Computed values

CrVO4-type thallic phosphate by r²SCAN -> rms displacement u_rms of O along [100] at T = 298 K 0.111 Å, b-axis RMS displacement of O at 298 K 0.112 Å, rms vibrational amplitude of oxygen in the c direction at 298 K 0.097 Å
AgTa3O8 in Ibam by r²SCAN -> rms displacement u_rms of Ag along [100] at T = 298 K 0.133 Å, b-axis RMS displacement of Ag at 298 K 0.097 Å, rms vibrational amplitude of silver in the c direction at 298 K 0.140 Å, rms displacement u_rms of Ta along [100] at T = 298 K 0.058 Å, b-axis RMS displacement of Ta at 298 K 0.059 Å, rms vibrational amplitude of tantalum in the c direction at 298 K 0.055 Å
aluminium orthovanadate in C2/m by r²SCAN -> rms displacement u_rms of Al along [100] at T = 298 K 0.061 Å, b-axis RMS displacement of Al at 298 K 0.055 Å, rms vibrational amplitude of aluminum in the c direction at 298 K 0.063 Å, rms displacement u_rms of V along [100] at T = 298 K 0.052 Å, b-axis RMS displacement of V at 298 K 0.057 Å, rms vibrational amplitude of vanadium in the c direction at 298 K 0.057 Å
TiNdO3 in Pnma by r2SCAN+U -> rms displacement u_rms of O along [100] at T = 298 K 0.082 Å, b-axis RMS displacement of O at 298 K 0.081 Å, rms vibrational amplitude of oxygen in the c direction at 298 K 0.080 Å
Sr2PN3 in Cmce by r²SCAN -> rms displacement u_rms of N along [100] at T = 298 K 0.076 Å, b-axis RMS displacement of N at 298 K 0.080 Å, rms vibrational amplitude of nitrogen in the c direction at 298 K 0.074 Å
CuAg3F8 in R-3m by r²SCAN -> rms vibrational amplitude of silver in the c direction at 298 K 0.086 Å, rms thermal displacement of Ag atoms normal to the c axis at 298 K 0.105 Å, rms vibrational amplitude of copper in the c direction at 298 K 0.076 Å, rms thermal displacement of Cu atoms normal to the c axis at 298 K 0.084 Å, rms vibrational amplitude of fluorine in the c direction at 298 K 0.111 Å, rms thermal displacement of F atoms normal to the c axis at 298 K 0.122 Å
SrLa2ZrO6 in R3 by r²SCAN -> rms vibrational amplitude of strontium in the c direction at 298 K 0.090 Å, rms thermal displacement of Sr atoms normal to the c axis at 298 K 0.079 Å, rms vibrational amplitude of lanthanum in the c direction at 298 K 0.088 Å, rms thermal displacement of La atoms normal to the c axis at 298 K 0.076 Å, rms vibrational amplitude of zirconium in the c direction at 298 K 0.076 Å, rms thermal displacement of Zr atoms normal to the c axis at 298 K 0.065 Å
CaGe(PO4)2 in C2/c by r²SCAN -> rms displacement u_rms of Ca along [100] at T = 298 K 0.086 Å, b-axis RMS displacement of Ca at 298 K 0.097 Å, rms vibrational amplitude of calcium in the c direction at 298 K 0.096 Å, rms displacement u_rms of Ge along [100] at T = 298 K 0.062 Å, b-axis RMS displacement of Ge at 298 K 0.058 Å, rms vibrational amplitude of germanium in the c direction at 298 K 0.059 Å
FeCoCuF6 in P4_2nm by r2SCAN+U -> rms vibrational amplitude of fluorine in the c direction at 298 K 0.108 Å, rms thermal displacement of F atoms normal to the c axis at 298 K 0.129 Å
WTeSe in C2/m by r2SCAN+rVV10 -> rms displacement u_rms of W along [100] at T = 298 K 0.085 Å, b-axis RMS displacement of W at 298 K 0.074 Å, rms vibrational amplitude of tungsten in the c direction at 298 K 0.060 Å, rms displacement u_rms of Te along [100] at T = 298 K 0.089 Å, b-axis RMS displacement of Te at 298 K 0.081 Å, rms vibrational amplitude of tellurium in the c direction at 298 K 0.073 Å
trilithium niobate in Pmn2_1 by r²SCAN -> rms displacement u_rms of Li along [100] at T = 298 K 0.107 Å, b-axis RMS displacement of Li at 298 K 0.111 Å, rms vibrational amplitude of lithium in the c direction at 298 K 0.116 Å, rms displacement u_rms of Nb along [100] at T = 298 K 0.074 Å, b-axis RMS displacement of Nb at 298 K 0.078 Å, rms vibrational amplitude of niobium in the c direction at 298 K 0.092 Å
Y6Ca2BaO12 in P-6 by r²SCAN -> rms vibrational amplitude of oxygen in the c direction at 298 K 0.077 Å, rms thermal displacement of O atoms normal to the c axis at 298 K 0.089 Å
wurtzite zinc monosulfide in P6_3mc by r²SCAN -> rms vibrational amplitude of zinc in the c direction at 298 K 0.102 Å, rms thermal displacement of Zn atoms normal to the c axis at 298 K 0.102 Å, rms vibrational amplitude of sulfur in the c direction at 298 K 0.088 Å, rms thermal displacement of S atoms normal to the c axis at 298 K 0.090 Å
KZn2BO3Cl2 in R32 by r²SCAN -> rms vibrational amplitude of potassium in the c direction at 298 K 0.219 Å, rms thermal displacement of K atoms normal to the c axis at 298 K 0.180 Å, rms vibrational amplitude of zinc in the c direction at 298 K 0.149 Å, rms thermal displacement of Zn atoms normal to the c axis at 298 K 0.095 Å, rms vibrational amplitude of boron in the c direction at 298 K 0.149 Å, rms thermal displacement of B atoms normal to the c axis at 298 K 0.085 Å
strontium niobium gallium silicate in P321 by r²SCAN -> rms vibrational amplitude of strontium in the c direction at 298 K 0.084 Å, rms thermal displacement of Sr atoms normal to the c axis at 298 K 0.088 Å, rms vibrational amplitude of gallium in the c direction at 298 K 0.070 Å, rms thermal displacement of Ga atoms normal to the c axis at 298 K 0.076 Å, rms vibrational amplitude of niobium in the c direction at 298 K 0.064 Å, rms thermal displacement of Nb atoms normal to the c axis at 298 K 0.074 Å
IrIn2BiO8 in Cmmm by r²SCAN -> rms displacement u_rms of Ir along [100] at T = 298 K 0.054 Å, b-axis RMS displacement of Ir at 298 K 0.054 Å, rms vibrational amplitude of iridium in the c direction at 298 K 0.046 Å, rms displacement u_rms of O along [100] at T = 298 K 0.085 Å, b-axis RMS displacement of O at 298 K 0.100 Å, rms vibrational amplitude of oxygen in the c direction at 298 K 0.068 Å
ZrCrCuS4 in Cm by r²SCAN -> rms displacement u_rms of Cu along [100] at T = 298 K 0.084 Å, b-axis RMS displacement of Cu at 298 K 0.144 Å, rms vibrational amplitude of copper in the c direction at 298 K 0.135 Å, rms displacement u_rms of Cr along [100] at T = 298 K 0.080 Å, b-axis RMS displacement of Cr at 298 K 0.081 Å, rms vibrational amplitude of chromium in the c direction at 298 K 0.084 Å
VAgAsO6 in C2/c by r²SCAN -> rms displacement u_rms of Ag along [100] at T = 298 K 0.076 Å, b-axis RMS displacement of Ag at 298 K 0.090 Å, rms vibrational amplitude of silver in the c direction at 298 K 0.076 Å, rms displacement u_rms of V along [100] at T = 298 K 0.067 Å, b-axis RMS displacement of V at 298 K 0.069 Å, rms vibrational amplitude of vanadium in the c direction at 298 K 0.109 Å
Be2Gd2GeO7 in P-42_1m by r²SCAN -> rms vibrational amplitude of oxygen in the c direction at 298 K 0.071 Å, rms thermal displacement of O atoms normal to the c axis at 298 K 0.077 Å
aluminum orthoarsenate in Cmmm by r²SCAN -> rms displacement u_rms of Al along [100] at T = 298 K 0.052 Å, b-axis RMS displacement of Al at 298 K 0.066 Å, rms vibrational amplitude of aluminum in the c direction at 298 K 0.048 Å, rms displacement u_rms of As along [100] at T = 298 K 0.043 Å, b-axis RMS displacement of As at 298 K 0.053 Å, rms vibrational amplitude of arsenic in the c direction at 298 K 0.042 Å
fresnoite-type V3Rb2O8 by r2SCAN+U -> rms vibrational amplitude of rubidium in the c direction at 298 K 0.145 Å, rms thermal displacement of Rb atoms normal to the c axis at 298 K 0.186 Å, rms vibrational amplitude of vanadium in the c direction at 298 K 0.132 Å, rms thermal displacement of V atoms normal to the c axis at 298 K 0.088 Å, rms vibrational amplitude of oxygen in the c direction at 298 K 0.157 Å, rms thermal displacement of O atoms normal to the c axis at 298 K 0.138 Å
BaMn(BO3)2 in R-3 by r2SCAN+U -> rms vibrational amplitude of oxygen in the c direction at 298 K 0.107 Å, rms thermal displacement of O atoms normal to the c axis at 298 K 0.079 Å
dipotassium cyanamide in C2/m by r²SCAN -> rms displacement u_rms of N along [100] at T = 298 K 0.144 Å, b-axis RMS displacement of N at 298 K 0.147 Å, rms vibrational amplitude of nitrogen in the c direction at 298 K 0.143 Å
ZnAgPS4 in Pna2_1 by r²SCAN -> rms displacement u_rms of P along [100] at T = 298 K 0.093 Å, b-axis RMS displacement of P at 298 K 0.093 Å, rms vibrational amplitude of phosphorus in the c direction at 298 K 0.091 Å, rms displacement u_rms of S along [100] at T = 298 K 0.114 Å, b-axis RMS displacement of S at 298 K 0.109 Å, rms vibrational amplitude of sulfur in the c direction at 298 K 0.105 Å